{"formula": "hcp Ru (10-12)[1-210] symmetric tilt grain boundary containing In", "case": "on the most open Ru site of the GB, 1 solute/0.69 nm²", "xc": "DFT-r2SCAN", "remark": "this method missed its lab check", "segregation energy from substitutional solution in bulk ruthenium (negative when the solute is bound) [eV]": -0.68}